Computed values

| crystal | space group | case | method | remark | result |
|---|---|---|---|---|---|
| corundum (aluminum oxide) | - | bismuth dopant on an aluminum site, q = 0 | r2SCAN | such values missed their lab check | initial-state O 1s core-level shift (CLS) in binding energy vs. pristine bulk, mean over 3 atoms 2.1 Å from the defect centre -0.27 eV; initial-state O 1s core-level shift (CLS) in binding energy vs. pristine bulk, mean over 3 atoms 2.3 Å from the defect centre -0.06 eV; initial-state O 1s core-level binding energy shift relative to the pristine crystal, averaged over 2 atoms at 3.1 Å from the defect center (lower value of 2 inequivalent site types at that distance) 0.12 eV; oxygen 1s initial-state chemical shift in binding energy, referenced to the perfect lattice and averaged over the 3 atoms in the higher-valued of 2 distinct sets lying 3.1 Å from the centre of the defect 0.21 eV; initial-state O 1s core-level shift (CLS) in binding energy vs. pristine bulk, mean over 3 atoms 4.2 Å from the defect centre -0.27 eV |
| α-quartz SiO2 | - | F_i, defect charge of +1 | r2SCAN | such values missed their lab check; metastable, as the same atoms form a lower defect; a lower, rearranged state exists | ΔE_B(O 1s) w.r.t. perfect bulk (initial-state approx., 1 atom, 3.4 Å from defect center) 0.72 eV; ΔE_B(O 1s) w.r.t. perfect bulk (initial-state approx., 1 atom, 3.5 Å from defect center) 1.38 eV; ΔE_B(O 1s) w.r.t. perfect bulk (initial-state approx., 1 atom, 3.7 Å from defect center) 1.40 eV; ΔE_B(O 1s) w.r.t. perfect bulk (initial-state approx., 1 atom, 3.8 Å from defect center) 1.57 eV |
| MgO | Fm-3m | interstitial H, charge -1 | r2SCAN | such values missed their lab check | initial-state O 1s core-level shift (CLS) in binding energy vs. pristine bulk, mean over 4 atoms 2.1 Å from the defect centre -1.20 eV; initial-state O 1s core-level shift (CLS) in binding energy vs. pristine bulk, mean over 7 atoms 3.5 Å from the defect centre -0.37 eV |
| monoclinic HfO2 | - | nearest-neighbor N_i–N_i pair, charge state -2, at the O site coordinated by 3 Hf at 2.04–2.14 Å | r2SCAN | such values missed their lab check | ΔE_B(O 1s) w.r.t. perfect bulk (initial-state approx., 1 atom, 1.5 Å from defect center) -1.08 eV; ΔE_B(O 1s) w.r.t. perfect bulk (initial-state approx., 1 atom, 2.6 Å from defect center) -0.40 eV; ΔE_B(O 1s) w.r.t. perfect bulk (initial-state approx., 1 atom, 2.7 Å from defect center) -0.40 eV; ΔE_B(O 1s) w.r.t. perfect bulk (initial-state approx., 1 atom, 2.8 Å from defect center) -0.60 eV; initial-state ΔE_B(O 1s), defective minus perfect crystal, for a single atom 3.0 Å from the defect centre (lower signed value of 2 site types there) -0.62 eV; O 1s BE(defective) − BE(pristine), initial state only, single atom, higher-valued of 2 kinds of site at 3.0 Å from the defect centre -0.47 eV |
| monoclinic ZrO2 | - | nearest-neighbor Ge_Zr–N_O pair, charge state -1, at the O site coordinated by 4 Zr at 2.15–2.27 Å | r2SCAN | such values missed their lab check | ΔE_B(O 1s) w.r.t. perfect bulk (initial-state approx., 1 atom, 3.1 Å from defect center) -0.14 eV; ΔE_B(O 1s) w.r.t. perfect bulk (initial-state approx., 1 atom, 3.3 Å from defect center) -0.16 eV; initial-state O 1s core-level shift (CLS) in binding energy vs. pristine bulk, mean over 2 atoms 3.5 Å from the defect centre -0.17 eV; ΔE_B(O 1s) w.r.t. perfect bulk (initial-state approx., 1 atom, 3.7 Å from defect center) -0.14 eV |
| rutile SnO2 | P4_2/mnm, tetragonal | nearest-neighbor Al_Sn–Va_O pair, defect charge of +1 | r2SCAN | such values missed their lab check | ΔE_B(O 1s) w.r.t. perfect bulk (initial-state approx., 1 atom, 5.1 Å from defect center) 0.55 eV |
| sinoite (Si2N2O) | - | nearest-neighbor B_Si–O_N pair, defect charge of 0 | r2SCAN | such values missed their lab check | ΔE_B(O 1s) w.r.t. perfect bulk (initial-state approx., 1 atom, 1.2 Å from defect center) 0.36 eV; ΔE_B(O 1s) w.r.t. perfect bulk (initial-state approx., 1 atom, 1.9 Å from defect center) 0.12 eV; initial-state ΔE_B(N 1s), defective minus perfect crystal, for a single atom 2.0 Å from the defect centre (lower signed value of 2 site types there) -0.09 eV; N 1s BE(defective) − BE(pristine), initial state only, single atom, higher-valued of 2 kinds of site at 2.0 Å from the defect centre 0.16 eV; initial-state ΔE_B(N 1s), defective minus perfect crystal, for a single atom 2.9 Å from the defect centre (lower signed value of 2 site types there) 0.03 eV; N 1s BE(defective) − BE(pristine), initial state only, single atom, higher-valued of 2 kinds of site at 2.9 Å from the defect centre 0.10 eV |
| tetragonal GeO2 | - | nearest-neighbor Ga_Ge–Va_O pair, defect charge of +1 | r2SCAN | such values missed their lab check | ΔE_B(O 1s) w.r.t. perfect bulk (initial-state approx., 1 atom, 4.7 Å from defect center) 0.81 eV |